DFT results

BaO6SnTe (P312, #149) | r2SCAN | bulk modulus B: 94 GPa
SrAl2Ge2O8 (P-3) | HSE06 | calculated minimum direct band gap: 5.86 eV | calculated band-gap energy (incl. SOC): 5.73 eV